Computed values

formula & space group & case & theory & mean atomic volume [A^3/atom] \\
\hline
Sn$_2$Si$_3$C$_4$Ge & #160 & pressure: 4.5 GPa & DFT (PBEsol) & 13.9 \\